LaRhO3(001) on top of AlInP2(100) [zincblende (110)]; r2SCAN+rVV10 with HSE06 band edges; VBO (LaRhO3 − AlInP2) -0.84 eV; CBO (LaRhO3 − AlInP2) -0.88 eV
AlB2(0001) grown on Pt2Si(101); r2SCAN+rVV10; interface separation energy 3.27 J m⁻²; shortest distance across the interface 2.32 Å; contact potential V_c -0.41 eV